Within RPBE + a wind-force scattering model, the jump of one solute Mg atom into a neighboring Ag vacancy in Ag (space group Fm-3m) (2.9 Å jump with fractional vector 0, 0.5, 0.5) (remark: the same calculation in r2SCAN missed its lab check) is found to have an electron-wind coefficient K = Z*<sub>wind</sub> ρ for current along the jump (negative for a push along the electron flow) of -60 μΩ-cm.
Within LAK + a wind-force scattering model, the jump of one solute Ta atom into a neighboring Ru vacancy in Ru (space group P63/mmc) (2.64 Å jump with fractional vector 0.33, 0.67, 0.5) (remark: the same calculation in r2SCAN missed its lab check; its sign is often wrong in transition metals) is found to have an electron-wind coefficient K = Z*<sub>wind</sub> ρ for current along the jump (negative for a push along the electron flow) of 129 μΩ-cm.
Within RPBE + a wind-force scattering model, the exchange of a solute W atom with a neighboring Rh vacancy in rhodium (space group Fm-3m) (hop length 2.69 Å, hop vector (0, 0.5, 0.5) in units of the lattice vectors a, b, c) (remark: the same calculation in r2SCAN missed its lab check; its sign is often wrong in transition metals) is found to have an electron-wind coefficient K = Z*<sub>wind</sub> ρ for current along the jump (negative for a push along the electron flow) of 128 μΩ-cm.
A single Al self-diffusion hop by the vacancy mechanism in Ni-Al compound Ni<sub>5</sub>Al<sub>3</sub> (space group Cmmm) (Al(4j) → equivalent Al site, jump distance 3.31 Å, fractional displacement (0.5, 0.06, 0), cell with a < b) was studied in RPBE + a wind-force scattering model (remark: the same calculation in r2SCAN missed its lab check; its sign is often wrong in transition metals), where its electron-wind coefficient K = Z*<sub>wind</sub> ρ for current along the jump (negative for a push along the electron flow) equals 78 μΩ-cm.
The exchange of a solute Al atom with a neighboring Au vacancy in gold (space group Fm-3m) (hop length 2.92 Å, hop vector (0, 0.5, 0.5) in units of the lattice vectors a, b, c) was studied in RPBE + a wind-force scattering model (remark: the same calculation in r2SCAN missed its lab check), where its electron-wind coefficient K = Z*<sub>wind</sub> ρ for current along the jump (negative for a push along the electron flow) equals -151 μΩ-cm.
Within r2SCAN + a wind-force scattering model, the jump of one solute Ir atom into a neighboring Cu vacancy in Cu (space group Fm-3m) (2.53 Å jump with fractional vector 0, 0.5, 0.5) (remark: this method missed its lab check) is found to have an electron-wind coefficient K = Z*<sub>wind</sub> ρ for current along the jump (negative for a push along the electron flow) of -491 μΩ-cm.
Within RPBE + a wind-force scattering model, the exchange of a solute Ir atom with a neighboring Nb vacancy in niobium (space group Im-3m) (hop length 2.86 Å, hop vector (0.5, 0.5, 0.5) in units of the lattice vectors a, b, c) (remark: the same calculation in r2SCAN missed its lab check; its sign is often wrong in transition metals) is found to have an electron-wind coefficient K = Z*<sub>wind</sub> ρ for current along the jump (negative for a push along the electron flow) of 79 μΩ-cm.
Within r2SCAN + a wind-force scattering model, the exchange of a solute Cr atom with a neighboring Mo vacancy in molybdenum (space group Im-3m) (hop length 2.73 Å, hop vector (0.5, 0.5, 0.5) in units of the lattice vectors a, b, c) (remark: this method missed its lab check; the functionals differ widely; its sign is often wrong in transition metals) is found to have an electron-wind coefficient K = Z*<sub>wind</sub> ρ for current along the jump (negative for a push along the electron flow) of -116 μΩ-cm.
Within r2SCAN + a wind-force scattering model, the exchange of a solute Sn atom with a neighboring Ta vacancy in tantalum (space group Im-3m) (hop length 2.86 Å, hop vector (0.5, 0.5, 0.5) in units of the lattice vectors a, b, c) (remark: this method missed its lab check; its sign is often wrong in transition metals) is found to have an electron-wind coefficient K = Z*<sub>wind</sub> ρ for current along the jump (negative for a push along the electron flow) of 98 μΩ-cm.
Within LAK + a wind-force scattering model, the exchange of a solute Nb atom with a neighboring Ir vacancy in iridium (space group Fm-3m) (hop length 2.72 Å, hop vector (0, 0.5, 0.5) in units of the lattice vectors a, b, c) (remark: the same calculation in r2SCAN missed its lab check; its sign is often wrong in transition metals) is found to have an electron-wind coefficient K = Z*<sub>wind</sub> ρ for current along the jump (negative for a push along the electron flow) of 132 μΩ-cm.
Within RPBE + a wind-force scattering model, the exchange of a solute Mo atom with a neighboring W vacancy in tungsten (space group Im-3m) (hop length 2.74 Å, hop vector (0.5, 0.5, 0.5) in units of the lattice vectors a, b, c) (remark: the same calculation in r2SCAN missed its lab check; the calculated sign isn't robust; its sign is often wrong in transition metals) is found to have an electron-wind coefficient K = Z*<sub>wind</sub> ρ for current along the jump (negative for a push along the electron flow) of -2 μΩ-cm.
Within RPBE + a wind-force scattering model, a single Au self-diffusion hop by the vacancy mechanism in Au-Al compound AuAl (space group P2<sub>1</sub>/m) (atom moves 2.96 Å from the 2e gold site lying 2.61 Å from its nearest neighbor, aluminum, to a symmetry-related site, a shift of (0.38, -0.5, 0.04) in direct coordinates, unit cell with β = 92°) (remark: the same calculation in r2SCAN missed its lab check) is found to have an electron-wind coefficient K = Z*<sub>wind</sub> ρ for current along the jump (negative for a push along the electron flow) of -255 μΩ-cm.
The exchange of a solute Cr atom with a neighboring Al vacancy in aluminum (space group Fm-3m) (hop length 2.83 Å, hop vector (0, 0.5, 0.5) in units of the lattice vectors a, b, c) was studied in PBEsol + a wind-force scattering model (remark: the same calculation in r2SCAN missed its lab check; the functionals differ widely), where its electron-wind coefficient K = Z*<sub>wind</sub> ρ for current along the jump (negative for a push along the electron flow) equals -455 μΩ-cm.
Within PBEsol + a wind-force scattering model, the jump of one host Ti atom into a neighboring Ti vacancy in Ti5Si3 (space group P63/mcm) (2.56 Å jump with fractional vector 0, 0, 0.5, from the 4d Ti site to an equivalent one) (remark: the same calculation in r2SCAN missed its lab check; may be far off, as the crystal has few carriers; not relaxed in its magnetic state; its sign is often wrong in transition metals) is found to have an electron-wind coefficient K = Z*<sub>wind</sub> ρ for current along the jump (negative for a push along the electron flow) of -440 μΩ-cm.
Within PBEsol + a wind-force scattering model, the jump of one host Mo atom into a neighboring Mo vacancy in Al8Mo3 (space group C2/m) (3.68 Å jump with fractional vector 0.09, 0, -0.34, from the 2a Mo site to the 4i Mo site, cell with β = 101°) (remark: the same calculation in r2SCAN missed its lab check; the scattering model may not suit this case; may be far off, as the crystal has few carriers; another atom leaves its site on the way; the calculated sign isn't robust; its sign is often wrong in transition metals) is found to have an electron-wind coefficient K = Z*<sub>wind</sub> ρ for current along the jump (negative for a push along the electron flow) of 635 μΩ-cm.
A single Si self-diffusion hop by the vacancy mechanism in nickel monosilicide (space group Pnma) (hop length 3.16 Å, hop vector (-0.5, 0, 0.33) in units of the lattice vectors a, b, c) was studied in PBEsol + a wind-force scattering model (remark: the same calculation in r2SCAN missed its lab check; its sign is often wrong in transition metals), where its electron-wind coefficient K = Z*<sub>wind</sub> ρ for current along the jump (negative for a push along the electron flow) equals -33 μΩ-cm.
Within r2SCAN + a wind-force scattering model, a single Al self-diffusion hop by the vacancy mechanism in Al-Ni compound Al<sub>3</sub>Ni (space group Pnma) (atom leaves the 8d Al site for a symmetry-related one 2.83 Å away, moving by (0, -0.39, 0) in direct coordinates) (remark: this method missed its lab check; its sign is often wrong in transition metals) is found to have an electron-wind coefficient K = Z*<sub>wind</sub> ρ for current along the jump (negative for a push along the electron flow) of -37 μΩ-cm.